| Crystal | Space group | Case | Functional | Remark | Closest Cl···Cl contact [Å] | Smallest separation between any chlorine atom and its nearest zirconium neighbour [Å] | Smallest separation between any chlorine atom and its nearest aluminum neighbour [Å] | Closest Zr···Zr contact [Å] | Smallest separation between any zirconium atom and its nearest aluminum neighbour [Å] | Closest Al···Al contact [Å] |
|---|---|---|---|---|---|---|---|---|---|---|
| zirconium trialuminide (Al3Zr) | No. 139 | randomly distributed substitutional Cl on Zr sites, D023 structure, 5.8 per 100 lattice sites, or 23% of the Zr sites | GGA-PBEsol | many defects may have changed form on relaxing | 2.97 | 3.85 | 2.30 | 3.90 | 2.73 | 2.57 |